DFT results

We ran HSE06+D3 on rhombohedral S (R-3, rhombohedral) (+2.25% (0001) biaxial strain) and found that its average electron effective mass is 1.29 m_0.
We ran r²SCAN on LiScPb<sub>2</sub>O<sub>6</sub> (R3, rhombohedral) and found that its average electron effective mass is 0.42 m_0.
When Ga<sub>2</sub>AlAsSe<sub>3</sub> (Cm, monoclinic) is calculated with LAK, the average electron effective mass is 0.16 m_0.
When CO<sub>2</sub> phase III is calculated with HSE06+D3, the average electron effective mass is 0.71 m_0.
When H<sub>4</sub>MnAs<sub>3</sub>NS<sub>6</sub> (R3, rhombohedral) (+2.25% biaxial strain in (0001), no Poisson relaxation) is calculated with PBEsol (remark: doubtful), the average electron effective mass is 1.01 m_0.
When K<sub>3</sub>AsS<sub>4</sub> (I-43m, cubic) (using the Rb<sub>3</sub>AsS<sub>4</sub> cell parameters) is calculated with PBEsol, the average electron effective mass is 0.90 m_0.
We ran rev-vdW-DF2 on HIrS2 (Pmn21) (remark: doubtful) and found that its average electron effective mass is 0.23 m_0.
When BaAl<sub>2</sub>Ga<sub>2</sub>O<sub>7</sub> (P6<sub>3</sub>/m, hexagonal) (pressurized to 4.5 GPa) is calculated with r²SCAN+rVV10+SOC, the average electron effective mass is 0.40 m_0.
We ran r²SCAN+D3(BJ) on C<sub>18</sub>H<sub>4</sub>I<sub>4</sub>N<sub>4</sub>S<sub>4</sub> (P-1, triclinic) (pressurized to 2 GPa) (remark: doubtful) and found that its average electron effective mass is 1.15 m_0.
We ran TM on C<sub>20</sub>H<sub>28</sub>Se<sub>4</sub> (P-1, triclinic) and found that its average electron effective mass is 1.32 m_0.
When HgBe<sub>2</sub>Te<sub>3</sub> (Imm2, orthorhombic) is calculated with PBEsol (remark: doubtful), the average electron effective mass is 0.43 m_0.
We ran r²SCAN+D3(BJ) on Al<sub>2</sub>TeS<sub>4</sub> (C2/m, monoclinic) and found that its average electron effective mass is 0.43 m_0.
When ordered Si<sub>0.5</sub>Ge<sub>1.5</sub>N<sub>2</sub>O (P1, triclinic) is calculated with r²SCAN+rVV10, the average electron effective mass is 0.37 m_0.
We ran vdW-DF-cx on C<sub>3</sub>H<sub>3</sub>IO<sub>2</sub> (Cmce, orthorhombic) (pressurized to 0.5 GPa) and found that its average electron effective mass is 2.01 m_0.
When TlAlF<sub>6</sub> (R-3, rhombohedral) is calculated with r²SCAN, the average electron effective mass is 0.70 m_0.
We ran HSE06 on Li<sub>2</sub>Al<sub>2</sub>SiS<sub>6</sub> (Cc, monoclinic) (using the Li<sub>2</sub>Ga<sub>2</sub>SiS<sub>6</sub> cell parameters) and found that its average electron effective mass is 0.42 m_0.
When ordered In<sub>1.5</sub>Ga<sub>0.5</sub>Ge<sub>2</sub>O<sub>7</sub> (R-3m, rhombohedral) is calculated with LAK, the average electron effective mass is 0.24 m_0.
We ran PBEsol on InAlO3 (R3c) and found that its average electron effective mass is 0.28 m_0.
When In<sub>2</sub>TiF<sub>6</sub> (P-3m1, trigonal) is calculated with TM (remark: doubtful), the average electron effective mass is 4.47 m_0.
When ordered As<sub>2</sub>Te<sub>1.5</sub>S<sub>1.5</sub> (Cm, monoclinic) is calculated with HSE06+D3 (remark: doubtful), the average electron effective mass is 0.27 m_0.
We ran r²SCAN+D3(BJ) on FeSCl<sub>7</sub> (P1, triclinic) (remark: doubtful) and found that its average electron effective mass is 3.93 m_0.
We ran WC on Na<sub>2</sub>LiAsSe<sub>4</sub> (I-4, tetragonal) and found that its average electron effective mass is 1.01 m_0.
When Li<sub>2</sub>AgF<sub>3</sub> (P-3m1, trigonal) is calculated with PBEsol, the average electron effective mass is 1.02 m_0.
We ran LDA on ordered CdAl<sub>1.5</sub>Ga<sub>0.5</sub>Te<sub>4</sub> (C2, monoclinic) and found that its average electron effective mass is 0.15 m_0.
In the lab, unstrained WO3 (P21/c) shows an electron mass of 0.9 m_e (298 K, approximate value). When tetragonal WO<sub>3</sub> (P4/ncc, tetragonal) (+0.75% [001] uniaxial strain) is calculated with PBEsol (remark: doubtful), the average electron effective mass is 0.26 m_0.
When Cd3GeS3Te (Amm2) (-4.5% biaxial strain in the (001) plane, other dimensions held) is calculated with HLE17, the average electron effective mass is 0.35 m_0.
We ran rVV10 on C18H4F4N4S4 (P-1) (at 3 GPa) and found that its average electron effective mass is 1.44 m_0.
When CSe<sub>2</sub> (P4<sub>2</sub>/mnm, tetragonal) is calculated with r²SCAN+rVV10+SOC (remark: doubtful), the average electron effective mass is 1.12 m_0.
When Ca<sub>4</sub>H<sub>6</sub>BrCl (C2/m, monoclinic) (-3% [010] uniaxial strain) is calculated with AM05, the average electron effective mass is 0.67 m_0.
When Pb<sub>2</sub>ScBiO<sub>6</sub> (Fm-3m, cubic) (using the Ba<sub>2</sub>ScBiO<sub>6</sub> cell parameters) is calculated with AK13, the average electron effective mass is 0.50 m_0.
We ran r²SCAN on ordered Sr<sub>0.8</sub>Ca<sub>0.2</sub>S (I4/mmm, tetragonal) (remark: doubtful) and found that its average electron effective mass is 0.42 m_0.
We ran r²SCAN on SrAsP<sub>2</sub> (P-1, triclinic) and found that its average electron effective mass is 0.36 m_0.